First-principles data

With ωB97M-V//ωB97X-D3(BJ), we obtain for the Cl⁻ + Hf(GeH₃)Cl₂⁺ ion-pair channel of gas-phase Hf(GeH₃)Cl₃ under electron impact (remark: not checked against measurements) a 0 K thermochemical limit for the reaction of 9.21 eV.
With CCSD(T)//ωB97X-D3(BJ), we obtain for the gas-phase ion-pair formation e⁻ + BeMe → Be⁺ + CH3⁻ + e⁻ (remark: not checked against measurements) a 0 K thermochemical limit for the reaction of 11.31 eV.
Calculations on the gas-phase dissociative electron attachment e⁻ + InH(NMe2) → InH⁻ + NMe2 with CCSD(T)//ωB97X-D3(BJ) (remark: not checked against measurements) yield a 0 K thermochemical limit for the reaction of 0.81 eV.
With CCSD(T)//ωB97X-D3(BJ), we obtain for electron-impact ion-pair formation from gas-phase Ti(NH₂)₃ yielding Ti(NH₂)₂⁺ and NH₂⁻ (remark: not checked against measurements) a 0 K thermochemical limit for the reaction of 9.92 eV.
Calculations on the gas-phase dissociative electron attachment e⁻ + EtCOMe → CH3CO⁻ + C2H5 (parent molecule: 2-butanone) with ωB97M-V//ωB97X-D3(BJ) (remark: not checked against measurements) yield a 0 K thermochemical limit for the reaction of 3.13 eV.
Calculations on the gas-phase dissociative electron attachment e⁻ + AcOMe → CH3OCO + CH3⁻ (parent molecule: methyl acetate) with r2SCAN-D4//ωB97X-D3(BJ) (remark: not checked against measurements) yield a 0 K thermochemical limit for the reaction of 3.85 eV.
With B2GP-PLYP-D3(BJ)//ωB97X-D3(BJ), we obtain for the gas-phase dipolar dissociation e⁻ + BI → B⁺ + I⁻ + e⁻ (remark: not checked against measurements) a 0 K thermochemical limit for the reaction of 8.86 eV.
With PBE0-D3(BJ)//ωB97X-D3(BJ), we obtain for the gas-phase electron-impact dissociative ionization TiCl₄(PH₃) + e⁻ → PH₃⁺ + TiCl₄ + 2e⁻ (remark: not checked against measurements) a 0 K thermochemical limit for the reaction of 9.96 eV.
Calculations on the gas-phase dissociative electron attachment e⁻ + AlMe(SH) → Al(SH)⁻ + CH3 with PBE0-D3(BJ)//ωB97X-D3(BJ) (remark: not checked against measurements) yield a 0 K thermochemical limit for the reaction of 1.38 eV.
With ωB97M-V//ωB97X-D3(BJ), we obtain for the dissociative attachment process e + CF₃OH → H + CF₃O⁻ in the gas phase (parent molecule: trifluoromethanol) (remark: not checked against measurements) a 0 K thermochemical limit for the reaction of 0.56 eV.
With r2SCAN-D4//ωB97X-D3(BJ), we obtain for the gas-phase dissociative ionization e⁻ + SeH(NMe2) → SeH⁺ + NMe2 + 2 e⁻ (remark: not checked against measurements) a 0 K thermochemical limit for the reaction of 11.63 eV.
With B2GP-PLYP-D3(BJ)//ωB97X-D3(BJ), we obtain for the gas-phase ion-pair formation e⁻ + ZrCl2(OMe)2 → ZrCl(OMe)2⁺ + Cl⁻ + e⁻ (remark: not checked against measurements) a 0 K thermochemical limit for the reaction of 8.04 eV.
With CCSD(T)//ωB97X-D3(BJ), we obtain for the electron-induced loss of a singly charged bromine cation from gas-phase CHClBr leaving neutral CHCl and 2 free electrons (remark: not checked against measurements; a ground state's spin is unsure; spin-contaminated) a 0 K thermochemical limit for the reaction of 14.59 eV.
With PBE0-D3(BJ)//ωB97X-D3(BJ), we obtain for free-electron attachment to gas-phase Sb(SH) producing the atomic antimony anion and neutral SH (remark: not checked against measurements) a 0 K thermochemical limit for the reaction of 1.39 eV.
With CCSD(T)//ωB97X-D3(BJ), we obtain for the gas-phase dissociative ionization e⁻ + Zr(NEtMe) → Zr + NEtMe⁺ (rearranged) + 2 e⁻ (remark: not checked against measurements; a ground state's spin is unsure; an atom's spin-orbit lowering may be too small) a 0 K thermochemical limit for the reaction of 8.83 eV.
With CCSD(T)//ωB97X-D3(BJ), we obtain for the gas-phase dissociative electron attachment e⁻ + SiOClBr → SiOBr⁻ + Cl (remark: not checked against measurements) a 0 K thermochemical limit for the reaction of 0.95 eV.
Calculations on the gas-phase dissociative ionization e⁻ + tBuBr → CH3CBrCH3⁺ + CH3 + 2 e⁻ (parent molecule: tert-butyl bromide) with CCSD(T)//ωB97X-D3(BJ) yield a 0 K thermochemical limit for the reaction of 10.99 eV.
With CCSD(T)//ωB97X-D3(BJ), we obtain for dissociative electron attachment to gas-phase WOCl₂ yielding Cl⁻ and WOCl (remark: not checked against measurements; some of this molecule's thresholds have a large triples correction; a ground state's spin is unsure) a 0 K thermochemical limit for the reaction of 1.06 eV.
Calculations on the gas-phase dissociative electron attachment e⁻ + Hf(NMe2)2(OH) → Hf(NMe2)(OH)⁻ + NMe2 with B2GP-PLYP-D3(BJ)//ωB97X-D3(BJ) (remark: not checked against measurements) yield a 0 K thermochemical limit for the reaction of 3.71 eV.
With CCSD(T)//ωB97X-D3(BJ), we obtain for Ti(NH₂)(g) + e⁻ → Ti(g) + NH₂⁻(g) (remark: not checked against measurements; a ground state's spin is unsure) a 0 K thermochemical limit for the reaction of 2.53 eV.
With ωB97M-V//ωB97X-D3(BJ), we obtain for the gas-phase dissociative electron attachment e⁻ + EtSH → CH3CH2S⁻ + H (parent molecule: ethanethiol) (remark: not checked against measurements) a 0 K thermochemical limit for the reaction of 1.80 eV.
Calculations on the gas-phase dissociative ionization e⁻ + Ga(CF3)3 → Ga(CF3)2⁺ + CF3 + 2 e⁻ with PBE0-D3(BJ)//ωB97X-D3(BJ) (remark: not checked against measurements) yield a 0 K thermochemical limit for the reaction of 10.64 eV.
With r2SCAN-D4//ωB97X-D3(BJ), we obtain for the electron-induced loss of a singly charged hydrogen cation from gas-phase BH₃(CO) leaving neutral BH₂(CO) and 2 free electrons (remark: not checked against measurements) a 0 K thermochemical limit for the reaction of 16.77 eV.
Calculations on Pd(OAc)(g) + e⁻ → Pd(g) + OAc⁻(g) with ωB97M-V//ωB97X-D3(BJ) (remark: not checked against measurements) yield a 0 K thermochemical limit for the reaction of -0.43 eV.